When gaseous Ir(C5Me5)(CO) (name: carbonyl(pentamethylcyclopentadienyl)iridium) is calculated with G0W0@ωB97X-D3(BJ)//ωB97X-D3(BJ) (remark: not checked against measurements; a ground state's spin is unsure), the binding energy of occupied level 25 (counted from the highest, with levels of like energy grouped) is 17.8 eV, the binding energy of occupied level 26 (counted from the highest, with levels of like energy grouped) is 18.1 eV, the binding energy of occupied level 27 (counted from the highest, with levels of like energy grouped) is 20.4 eV, the binding energy of occupied level 28 (counted from the highest, with levels of like energy grouped) is 23.0 eV, the binding energy of occupied level 29 (counted from the highest, with levels of like energy grouped) is 23.2 eV and the binding energy of occupied level 30 (counted from the highest, with levels of like energy grouped) is 24.6 eV.
When gaseous ZrCp(NMe2)2 (name: (cyclopentadienyl)bis(dimethylamido)zirconium) is calculated with G0W0@ωB97X-D3(BJ)//ωB97X-D3(BJ) (remark: not checked against measurements), the binding energy of occupied level 25 (counted from the highest, with levels of like energy grouped) is 35.4 eV.